Formula & Case & Method & Remark & Result \\
\hline
OH-saturated 4H-SiC(0001), each outermost Si carrying one OH & ordered monolayer of the aminosilane C15H35NOSi (O-H* + R-SiMe2(NMe2) → O-SiMe2R* + HNMe2, R = 11-hydroxyundecyl), Γ = 2.44 molecules nm⁻², 1/cell & optB88-vdW on rev-vdW-DF2 geometries & not checked against measurements; on the hexagonally stacked one of this polytype's two terraces & ΔE$_{rxn}$ per molecule (vs uncoated surface + gas, negative if favourable) -1.42 eV \\
amorphous In-Ga-Zn oxide (In:Ga:Zn = 2:3:1) & Ga atom (neighbours O at 1.85, 1.86, 1.93 and 1.94 Å; H at 1.87 Å; nearest metal Zn at 2.86 Å; 1.87 Å from the defect) at interstitial H (charge -1; as H on metal; nearest metals Ga at 1.9 Å, In at 1.9 Å, Ga at 3.0 Å, Ga at 3.2 Å and Ga at 3.3 Å) & HSE06 ΔSCF on r²SCAN geometries & not checked against measurements; a learned potential made the glass; usually not the lowest form at this charge; without the cell's charged background, about 0.2 eV higher per unit of positive charge & Ga 2p XPS binding energy shift vs. the mean over Ga atoms in the defect-free film -0.09 eV \\